HSE06-D3(BJ)//r2SCAN+rVV10 with a CCSD(T) cluster correction run on α-cristobalite SiO2(101) at a single-silanol coverage of 4.9 groups/nm², etch step (*O)3Si(NH2) + HCl(g) → (*O)3SiCl + NH3(g) (HCl replacing NH2), 1.63 nm² cell (remark: not checked against measurements) finished: reaction energy ΔE_r (free reactants → free products) = -0.18 eV, relative energy of the adsorbed product state (separated reactants = 0) = -0.38 eV, E_des of the gaseous product = 0.20 eV
r2SCAN+rVV10 run on bare Mo(110), reaction GaMe3 → GaMe2* + Me* (GaMe3 = trimethylgallium) at a full inhibitor layer of butanethiol (bound by BuSH → C4H9S* + ½ H2; 5.9 per nm²), less one molecule per cell,, 1.54 nm² cell (remark: not checked against measurements) finished: adsorbed-product state energy with respect to the isolated reactants = -0.71 eV
r2SCAN+rVV10 run on clean W(110), reaction C2H5O* + H2O → EtOH + OH* at a full inhibitor layer of ethanol (bound by EtOH → C2H5O* + ½ H2; 6.7 per nm²), 1.48 nm² cell (remark: this method missed its lab check on layers' densities and losses; the gaseous product is hardly bound there) finished: adsorbed-product state energy with respect to the isolated reactants = -0.59 eV
rev-vdW-DF2 run on RuO(C6H6)(a) → RuO(a) + C6H6(a) on the ruthenium (10-11) surface (remark: this method puts whole depositions too far uphill) finished: reaction energy with each species adsorbed separately = -0.39 eV
r2SCAN+rVV10 run on bare Cu(111), reaction [C4H9O3P]H* + RuO4 → [C4H9O3P]RuO3(OH)* at a full inhibitor layer of butylphosphonic acid (bound by BuPO3H2 → PC4H10O3* + ½ H2; 5.4 per nm²), less one molecule per cell,, 1.48 nm² cell (remark: not checked against measurements; the reference layer relaxed to a lower form) finished: adsorbed-product state energy with respect to the isolated reactants = -2.40 eV
rev-vdW-DF2 run on the reaction NH2* → NH* + H* on Ir(211) precovered with 9.1 NH per nm², 1.09 nm² cell (remark: not checked against measurements; the layer rearranges into a higher form than its reference, and a lower one may exist) finished: reaction energy with each species adsorbed separately = 0.65 eV
RPBE//rev-vdW-DF2 run on decomposition of surface-bound SiH3SiH2SiH2 to SiH3SiH2* and SiH2* on Ru/Si-terminated CsCl-type RuSi (110) (remark: not checked against measurements; an adsorbate has partly split; a bond is so stretched that an adsorbate may be little more than its pieces) finished: reaction energy with each species adsorbed separately = 0.10 eV
rev-vdW-DF2//r2SCAN+rVV10 run on bare (100) face of TiN, reaction [C6H3N3]H* + RuO4 → [C6H3N3]ORuO2(OH)* at a full inhibitor layer of benzotriazole (bound by benzotriazole → C6H4N3* + ½ H2; 5.0 per nm²), 1.78 nm² cell (remark: not checked against measurements) finished: adsorbed-product state energy with respect to the isolated reactants = -1.34 eV
optB88-vdW//rev-vdW-DF2 run on breakdown of CCCCC already adsorbed on Al/Rh-terminated RhAl(110) into CCCC* and adsorbed C (remark: not checked against measurements) finished: reaction energy with each species adsorbed separately = 0.98 eV
r2SCAN+rVV10 run on otherwise H-covered Ge(001)-2×1, with one P atom as the first atom's partner in its dimer, reaction Cl* + H* → HCl(g) (recombinative desorption) at neighbouring atoms of two dimers in one row (Ge-Cl and Ge-H), no H on P, 2.56 nm² cell (remark: not checked against measurements) finished: ΔE to the non-interacting products (reaction energy) = 2.25 eV, energy of reaction to the adsorbed products (desorption not included) = 1.88 eV, desorption energy of the volatile product = 0.37 eV
rev-vdW-DF2//r2SCAN+rVV10 run on amorphous HfO2 with 6.7 OH per nm², reaction O-[C3H9Si]* + HfCp(NMe2)3 → O-Hf(C5H5)(NMe2)2* + [C3H9Si]NMe2 (HfCp(NMe2)3 = (cyclopentadienyl)tris(dimethylamido)hafnium) at a full inhibitor layer of (dimethylamino)trimethylsilane (bound by SiMe3(NMe2) + H* → SiC3H9* + C2H7N; 2.5 per nm²), 1.19 nm² cell (remark: not checked against measurements; one patch of a glass that a learned potential made; other bonds change too; the separated products may be too high) finished: net reaction energy with reactants and products at infinite separation = -0.04 eV
rev-vdW-DF2 run on cyclo[C(CH2)CHCHCHCH]* + O* → cyclo[C(CH)CHCHCHCH]* + OH* on Rh(211) (remark: not checked against measurements) finished: reaction energy with each species adsorbed separately = 0.20 eV
ωB97M-V//r2SCAN+rVV10 run on β-Si3N4(0001) surface terminated with 6.0 OH nm⁻² and 6.0 NH nm⁻², reaction O-H* + Ru(dmpd)2 → O-Ru(dmpd)* + Hdmpd (Ru(dmpd)2 = bis(2,4-dimethylpentadienyl)ruthenium), 1.50 nm² cell (remark: not checked against measurements; the slab has a lower form) finished: adsorbed-product state energy with respect to the isolated reactants = -0.40 eV, net reaction energy with reactants and products at infinite separation = 0.92 eV, reaction energy between isolated reactants and isolated products, surface annealed = 0.71 eV, ΔE_des (gaseous product) = 1.32 eV
optB88-vdW//rev-vdW-DF2 run on SiHF2_ads → SiF2_ads + H_ads on silicon-terminated Mo3Si(110) (remark: not checked against measurements) finished: reaction energy with each species adsorbed separately = 0.38 eV